First-principles data

* ZnSe:Li (F-43m, N_Li = 3.4×10²⁰ cm⁻³, 1.56% of Zn sites), periodic dopants in charge state q = 0, undoped lattice parameters from r2SCAN, w/o SOC: TASK on r²SCAN geometries (remark: the same calculation in HSE06 missed its lab check) calculated Eg(doped) − Eg(undoped), taken between host-like band edges 0.013 eV
* fully NH-covered TiN(111), with NH on the N sites that continue the bulk lattice, surface N atom (bonded to 2 H and 3 Ti; donating an H bond to Cl; 0.2 Å above the adsorbate-free surface's top heavy atom) beside reacted HCl (split into Cl (with no bond to the surface) and H (on N)), surface coverage 1.08 nm⁻²: RPBE ΔSCF on r²SCAN+rVV10 geometries (remark: its lab check passed, but had no case like this; an idealized termination; other products may be lower) N 1s core-level binding energy relative to EF (calibrated against one experimental peak) 397.61 eV, ΔBE(N 1s) vs. the substrate peak 0.40 eV
* amorphous In-Zn oxide (In:Zn = 1:2), Zn atom (bonded to 4 O; 3.38 Å from the defect) at interstitial H (charge -1; as a hydroxyl; nearest metals Zn at 2.3 Å, Zn at 2.5 Å, In at 2.6 Å, In at 2.6 Å and In at 2.8 Å): r²SCAN (remark: not checked against measurements; a learned potential made the glass; it may ionize in a larger cell; metals trap two of the electrons, and in HSE06 such forms are almost never as stable as charge +1; includes a lasting rearrangement of the glass; without the cell's charged background, about 0.2 eV higher per unit of positive charge; with the core hole its sign may differ) initial-state Zn 1s core-level binding energy shift relative to the Zn average in the defect-free film 0.15 eV, initial-state chemical shift of the Zn 1s XPS binding energy from the same atom's defect-free value 0.12 eV
* the reaction cyclo[C(CH2CH3)(O)CHCHCHCH]* → (EtCp)* + O* on Ir(100): RPBE//rev-vdW-DF2 intrinsic activation energy of the surface step, from the adsorbed reactant 0.61 eV
* Al2SbAs in P-4m2, interstitial Ni, an ordered alloy: r²SCAN+rVV10 with HSE06 band edges (remark: a lower state may be missing; spin-orbit coupling matters here, and is left out; less sure for a partly filled d or f shell; a charge may not be stable) trap level Et − Ev (+2/+1) 0.01 eV, trap depth Ec − Et (+2/+1) 1.33 eV
* pristine (111) facet of Ni, ordered monolayer of the sulfonic acid C12H26O3S (R-SO3H → RSO3* + ½ H2, R = dodecyl), coverage 3.85 molecules nm⁻², 1 per surface cell: BEEF-vdW on rev-vdW-DF2 geometries (remark: this kind of calculation missed its lab check; such changes were mostly too negative) ΔΦ -0.22 eV
* Cl-modified Al(110) (1.1 Cl nm⁻² added to the bare surface), recoil ejection of Cl from the surface, topmost Cl, bonded to 1 surface Al atom, initial velocity along the outward normal, 0.90 nm² supercell, T = 0 K: r²SCAN (remark: this method missed its lab check on differences between elements' cohesive energies) neutral Cl removal energy at frozen geometry 3.83 eV
* amorphous Ga-Zn-O with Ga:Zn = 1:1, Ga atom (neighbours O at 1.81, 1.82, 1.83 and 1.86 Å; nearest metal Zn at 2.81 Å; 2.29 Å from the defect) at interstitial H (charge +1; as a hydroxyl; nearest metals Ga at 2.3 Å, Ga at 2.3 Å, Zn at 2.4 Å, Ga at 2.7 Å and Zn at 3.0 Å): r²SCAN (remark: such values missed their lab check; a learned potential made the glass; includes a lasting rearrangement of the glass) C_Q (e²qQ/h) of ⁷¹Ga -14.4 MHz, quadrupolar asymmetry 0.47
* first transition state in the aqueous cleavage of the Si-O bond of Si(CH3)2(OH)-OSi(OH)3 (a cluster model of a low-k organosilicate) by HF with H3PO4, 3 further explicit waters, etchant at 1 mol/L, its parts already together, associative path; at this point: Si-F forms and 3 H transfers: B3LYP-D4/C-PCM silicon–oxygen separation along the bond to the leaving group 1.650 Å, magnitude of the imaginary vibrational frequency 156 cm-1, d(Si–F) of the forming bond 2.403 Å, forming bond–leaving group bond angle 79 degrees
* a shorted capacitor of wurtzite Ga0.67Sc0.33N (0001) between N-ended ZrN(111) electrodes, 8 cation planes thick, ordered alloy with zigzag chains of the rarer cation, rock-salt ZrN strained to fit the film, abrupt single-domain model, at the interface that the polarization points toward: r²SCAN+rVV10 (remark: not checked against measurements; an electrode reconstructed) areal density of contacts between gallium in the film and nitrogen in the electrode 7.0 per nm², minimum d(Ga–N) across the interface (film Ga, electrode N) 1.98 Å, average Ga(film)–N(electrode) bond length 1.98 Å, areal density of contacts between scandium in the film and nitrogen in the electrode 3.5 per nm², minimum d(Sc–N) across the interface (film Sc, electrode N) 2.11 Å, average Sc(film)–N(electrode) bond length 2.11 Å
* the gas-phase reaction MoH2Cp2 + cyclo[CH2SiH2CH2SiH2] → MoH(CH2SiH2CH2SiH3)Cp2, second reactant: a molecular model of a carbosilane ring of two Si; surface modeled: a low-k organosilicate: transition-state theory with Eckart tunneling on PW6B95-D3(BJ)//ωB97X-D3(BJ) (remark: not checked against measurements) log10 k at 100 °C (high-pressure limit, k in cm³ molecule⁻¹ s⁻¹) -46.8, log10 k at 200 °C (high-pressure limit, k in cm³ molecule⁻¹ s⁻¹) -39.9, log10 k at 300 °C (high-pressure limit, k in cm³ molecule⁻¹ s⁻¹) -35.4, log10 k at 400 °C (high-pressure limit, k in cm³ molecule⁻¹ s⁻¹) -32.3
* the gas-phase dissociation Sc(NMe2)2(OH) → Sc(NMe2)2 + OH: r²SCAN-D4//ωB97X-D3(BJ) (remark: not checked against measurements) bond dissociation energy at 0 K 5.40 eV
* CH2OH adsorbed on Rh(211) precovered with 1.7 (EtCp) per nm², 1.78 nm² cell: optB88-vdW//rev-vdW-DF2 (remark: the same calculation in rev-vdW-DF2 missed its lab check on clean surfaces) formation energy E_f with respect to gaseous CH4, H2O and H2 0.60 eV
* hydroxylated (-111)-oriented monoclinic HfO2 surface with 2.3 × 10¹⁴ terminal and 2.3 × 10¹⁴ bridging OH per cm², band of the bend of OH bonded to Hf (one mode per cell) at the reacting site before the step O-H* + SiH3(NSi2H6) → O-SiH3* + disilazane, simulation cell of 1.3 nm²: r²SCAN+rVV10 assigned motion's contribution to the vibrational band 79 %
* pristine (0001) facet of Ru, ordered monolayer of the carboxylic acid C19H38O2 (R-COOH → RCOO* + ½ H2, R = octadecyl): rev-vdW-DF2 (remark: not checked against measurements; a small difference, which magnifies errors) differential reaction energy per molecule from 3.97 to 4.54 molecules/nm² (negative = favorable) -2.8 eV, differential reaction energy per molecule from 4.54 to 5.29 molecules/nm² (negative = favorable) -2.1 eV
* Ni2Al3 in P-3m1, no. 164, O atoms randomly occupying interstitial sites, 12.0 per 100 lattice sites, begun near sites of Ni, with those atoms pushed between the sites instead, atoms at rest, averaged over directions: r²SCAN + Kubo-Greenwood on PBEsol geometries (remark: not checked against measurements; not fully relaxed) ρ_res 162 uOhm cm, ρ_res/c (c = defect concentration) 14 μΩ cm per % of sites
* elementary step Al(C2H5)3* + RuCl2(CO)3* → Al(C2H5)3Cl* + RuCl(CO)3* on Al/Ru-terminated RuAl(110): harmonic transition-state theory on r²SCAN+rVV10//rev-vdW-DF2 (remark: the same calculation in rev-vdW-DF2 missed its lab check on barriers; a bond is so stretched that an adsorbate may be little more than its pieces; the barrier may be too low, as DFT didn't follow the whole path; the slab's lower magnetic state isn't used) log10(k_rev/s⁻¹) at 300 °C, per site at unit coverages 3.1
* rutile GeO2, substitutional zinc on the germanium site (Zn_Ge), charge +1, spin 3/2, about C2h symmetry, nucleus: O with 2 Ge at 1.86 Å and 1 Zn at 1.95 Å, 2.84 Å from the atom with the most spin, mean of 2 alike: HSE p-orbital spin population in the atom's PAW sphere 0.135 electrons
* alpha-quartz SiO2 in P3221, Mg on Si's site next to interstitial Na, charge -1, atom: Mg with 4 O at 1.84 to 1.94 Å and 1 Na at 2.63 Å, part of the defect: HSE06 ΔSCF on r²SCAN geometries (remark: such values missed their lab check, which had only other elements; the frozen core may make Mg's shifts 10 to 20% too large) Mg 2p XPS chemical shift vs. Mg on the Si site (q = -2) 1.32 eV
* bare Ge(100) in the p(2×2) buckled-dimer reconstruction, C atom (bonded to 3 H and N; one of 8 alike) of intact adsorbed Ti(NMe2)4, surface coverage 0.78 nm⁻²: r²SCAN ΔSCF on r²SCAN+rVV10 geometries (remark: its lab check passed, but had no case like this) binding energy Eb of the carbon 1s level with respect to the vacuum level of the surface without adsorbates (calibrated to one measured line) 290.73 eV
* sapphire (Al2O3), carbon-magnesium pair (C_Al–Mg_Al), charge +2, spin 1, about C1 symmetry, nucleus: C with 3 O at 1.29 to 1.30 Å, part of the defect, 2.83 Å from the atom with the most spin: PBEsol on HSE06 geometries ¹³C Fermi contact term a -0.27 MHz, anisotropic ¹³C HFC A_aniso (A∥ = A_iso + 2A_aniso) 0.42 MHz, spin density integrated over the atom's Voronoi cell 0.001 electrons
* otherwise clean GaAs(111)A-2×2, reaction AsH2C(CH3)3(g) + Cl* → AsHC(CH3)3* + HCl(g) (exchange with a surface group; the molecule's H atom bonds to the surface group's Cl atom, and the rest of the molecule stays on the surface) at a surface Ga atom, neighbouring As atom carrying H, lateral cell area 1.66 nm²: transition-state theory on HSE06-D3(BJ)//r²SCAN+rVV10 (remark: not checked against measurements; the barrier may be largely the molecule's release from another site; the products lie above the transition state) log10 of the rate constant in s⁻¹ from the adsorbed state at 400 °C 1.1, log10 of the rate constant in s⁻¹ from the adsorbed state at 550 °C 3.3, log10 of the rate constant in s⁻¹ from the adsorbed state at 700 °C 4.9
* wurtzite Al0.75Y0.25N(0001) sandwiched between short-circuited Zr(0001) electrodes, 8 cation monolayers, zigzag-chain minority-cation order, hcp Zr epitaxially strained to the film, single-domain state: RPBE on r²SCAN+rVV10 geometries (remark: not checked against measurements; an interface reacted; a band edge is near the Fermi level in r2SCAN+rVV10, so carriers may spill into the film) out-of-plane electric field in the film (negative when opposite to the polarization) 6.2 MV/cm
* As2Se3 in C2/m, no. 12, nickel interstitial (Ni_i): r²SCAN+rVV10 with HSE06 band edges (remark: a lower state may be missing; less sure for a partly filled d or f shell; a charge may not be stable; this method missed its lab check) trap level Et − Ev (+2/+1) 0.38 eV, trap depth Ec − Et (+2/+1) 0.68 eV